Calculations on the (110) facet of tetragonal Y₅Te (P4/mmm) (thickness t = 5.4 Å) with r2SCAN meta-GGA yield an avg. NN distance rNN of 3.293 Å, an extent of the slab's atomic coordinates along the surface normal of 4.087 Å and a shortest nearest-neighbor distance of 3.257 Å. With PET-MAD-S 1.6+D3(BJ) (machine-learned potential), we obtain for the Sb_Te (q = 0) defect in rhombohedral Sb₄Te₂S (R3̄m) (28-atom supercell, elemental reference states) a formation energy E_f of 0.29 eV. With DFT-LDA, we obtain for tetragonal Sr₂AgAuBi₂ (P4̄m2) a DOS near EF (about ±0.4 eV) of 0.139 states/eV per atom. With PBEsol+DMFT, we obtain for the v_Ni (q = 0) defect (next to 5 Ni and 7 Pt) in monoclinic Pt₇Ni₅ (P2/m) (24-atom simulation cell) a largest screened d-shell local moment in the paramagnetic phase of 0.404 μ_B and a maximum instantaneous local moment of a d shell of 1.071 μ_B. With HSE06 hybrid DFT, we obtain for the Ag_Ti defect in monoclinic Ti₂Pd₃ (C2/m) (1 out of 12) (remark: doubtful) a DOS near EF (about ±0.4 eV) of 0.468 states/eV per atom. With PET-MAD-S 1.6 (machine-learned potential), we obtain for the Bi_Si defect in cubic IrPtSi (F4̄3m) (1 out of 8) an energy of substitution of 4.59 eV. With r2SCAN meta-GGA, we obtain for Ba4SbTe2Cl (I4/mmm) a harmonic mean of the directional hole effective masses of 0.411 m₀. Calculations on the W_Ta defect (site 2 of 3) in 4H(a)-tantalum diselenide (1 out of 16) with r2SCAN meta-GGA (remark: doubtful: the cells may differ in a second way, such as a distortion that only some of them made, so their differences needn't come from the stated change) yield a DOS near EF (about ±0.4 eV) of 0.589 states/eV per atom.